At the PBEsol on HSE06 geometries level, In on Ga's site next to Li on Ga's site in wurtzite GaN (space group P63mc) (charge 0, spin 1, about C1 symmetry, nucleus: Ga with 4 N at 1.92 to 1.95 Å, 1.95 Å from the atom with the most spin) (remark: the isotropic part lacks core polarization) shows an isotropic ⁶⁹Ga hyperfine coupling a of -34.6 MHz and an axial ⁶⁹Ga hyperfine coupling b (A∥ = a + 2b) of 1.04 MHz.

At the PBEsol on HSE06 geometries level, a nearest-neighbor Li_Ga–F_O pair in β-Ga2O3 (space group C2/m) (charge +1, spin 1, on the Ga site with 4 O at a mean 1.84 Å and the O site with 3 Ga at a mean 1.91 Å, about Cs symmetry, nucleus: Ga with 4 O at 1.83 to 1.86 Å, 3.27 Å from the atom with the most spin) (remark: the isotropic part lacks core polarization) shows an isotropic ⁶⁹Ga hyperfine coupling a of -24.6 MHz and an axial ⁶⁹Ga hyperfine coupling b (A∥ = a + 2b) of 0.64 MHz.